Calculated properties

Ca5Ga2As6 (Pbam) | r2SCAN | C44: 35.2 GPa | C55: 30.5 GPa | C66: 37.7 GPa
lead zirconium titanium oxide (Pb2ZrTiO6) (Cm) | r2SCAN | C46: 9.5 GPa
LaMg5Cu2 intermetallic (Immm) | r2SCAN | C11: 61.6 GPa | C12: 40.9 GPa | C13: 46.4 GPa | C22: 87.1 GPa | C23: 28.9 GPa | C33: 78.9 GPa
Y2PdAu intermetallic (P2_1/m) | r2SCAN | C44: 37.4 GPa | C55: 23.4 GPa | C66: 35.4 GPa | C15: 5.3 GPa | C25: 4.4 GPa | C35: 1.0 GPa